When Lu3CuO6 (P-1) (+1% uniaxial deformation along [100]) is calculated with DD-r²SCANH+SOC, the calculated band gap is 2.28 eV.